GW (G0W0 from HSE06) run on HgS₄Zn₃ (No. 215) finished: theoretical band gap = 2.67 eV
GW (G0W0 from r2SCAN) run on Rb3AuC4N4 (R3c) finished: theoretical band gap = 6.78 eV
HSE06 run on Cl₂Hg₃Se₂ (No. 199) finished: theoretical band gap = 2.90 eV; vs measured: band gap = 3.2 eV
MS-PBEl run on GaNbPt (No. 216) finished: theoretical band gap = 0.67 eV